## YPd2Si (P63/mmc)
BLYP results
density of states within about 0.2 eV of the Fermi level: 0.499 states/eV per atom

## Pt2Ga2Al (P-3m1), (11-20) surface, 12.7 Å film
MS-PBEl results
density of states within about 0.2 eV of the Fermi level: 0.298 states/eV per atom

## Ti2Cu3Al (Cmmm)
TASK results
density of states within about 0.2 eV of the Fermi level: 0.537 states/eV per atom
spin polarisation near the Fermi level: 20.83 %
largest spin moment on one atom: 0.816 μB

## Mg2Pd2Ga3, (001) slab, about 12 Å thick (on the ordered crystal's own axes), with Al for the outermost Ga
GGA-PBEsol results
density of states within about 0.2 eV of the Fermi level: 0.347 states/eV per atom

## CaInF6, (001) slab, about 13 Å thick, with Cl for the outermost F
GGA-PBEsol results
density of states within about 0.2 eV of the Fermi level: 1.953 states/eV per atom

## HfIn2, (001) slab, about 13 Å thick
r²SCAN results
density of states within about 0.2 eV of the Fermi level: 0.377 states/eV per atom

## PoSe3 (Im-3m), (001) surface, 14.7 Å film
HSE12s results
density of states within about 0.2 eV of the Fermi level: 0.488 states/eV per atom

## Hf2Ir (I4/mmm), (001) surface, 10.4 Å film
GGA-PBEsol results
density of states within about 0.2 eV of the Fermi level: 0.841 states/eV per atom

## La2YNi (P4mm)
r²SCAN+rVV10 results
density of states within about 0.2 eV of the Fermi level: 1.214 states/eV per atom
mean Fermi velocity: 3.326 10⁵ m/s

## Nb2PdSi2 (P4/mbm)
HISS results
density of states within about 0.2 eV of the Fermi level: 0.419 states/eV per atom

## Hf5In (P-62m), (10-10) surface, 18.8 Å film
r²SCAN+D3(BJ) results
density of states within about 0.2 eV of the Fermi level: 0.847 states/eV per atom

## MoCo2Al (P4/mmm), (110) surface, 3.8 Å film
MS1 results
density of states within about 0.2 eV of the Fermi level: 1.187 states/eV per atom

## RuCo2Al, (110) slab, about 8 Å thick, with Ti for the outermost Al
r²SCAN results
remark: doubtful
density of states within about 0.2 eV of the Fermi level: 0.467 states/eV per atom
spin polarisation near the Fermi level: -3.28 %
largest spin moment on one atom: 1.677 μB

## Sc6ZnTe2 (P-62m), (10-10) surface, 20.0 Å film
BEEF-vdW results
density of states within about 0.2 eV of the Fermi level: 1.264 states/eV per atom

## FeIr2 (C2/m), (001) surface, 12.1 Å film
r²SCAN results
remark: not the ground state
density of states within about 0.2 eV of the Fermi level: 0.971 states/eV per atom
spin polarisation near the Fermi level: -4.35 %
largest spin moment on one atom: 3.365 μB

## HfTaSe (P4/nmm)
HSE06+D3(BJ) results
density of states within about 0.2 eV of the Fermi level: 0.475 states/eV per atom

## ordered Mg2.5Zn0.5Ga2 (P4/mmm)
rMS-RPBEl results
density of states within about 0.2 eV of the Fermi level: 0.336 states/eV per atom

## gallium, (010) slab, about 12 Å thick, with In for the outermost Ga
PBEsol+D4 results
remark: doubtful
density of states within about 0.2 eV of the Fermi level: 0.388 states/eV per atom

## plutonium arsenide (Fm-3m)
r²SCAN+SOC results
density of states within about 0.2 eV of the Fermi level: 1.602 states/eV per atom
largest spin moment on one atom: 4.781 μB
largest orbital moment on one atom, in size: 1.719 μB
expt.: ordered moment 0.58 μB (for Pu)

## W3B (Cmcm), (010) surface, 13.8 Å film
r²SCAN results
density of states within about 0.2 eV of the Fermi level: 0.578 states/eV per atom

## Zr3NbN4 (R-3m), (11-20) surface, 4.8 Å film
GGA-PBEsol results
density of states within about 0.2 eV of the Fermi level: 0.647 states/eV per atom

## WCu4Al3, (110) slab, about 8 Å thick, with Ir for the outermost Al
HSE results
density of states within about 0.2 eV of the Fermi level: 0.414 states/eV per atom

## LaZnAsN (P63mc), (11-20) surface, 10.0 Å film
GAM results
density of states within about 0.2 eV of the Fermi level: 0.833 states/eV per atom

## Y3As2Bi (P-3m1), (10-10) surface, 14.3 Å film
r²SCAN+SOC results
density of states within about 0.2 eV of the Fermi level: 0.231 states/eV per atom